First-principles data

Task: estimate the DFT (r2SCAN) result for Pt5CuZn6 (space group P2/m).
Answer: lightness (L*) 81, a* value 1, b* value 5 and colour coordinate C* (CIELAB) 5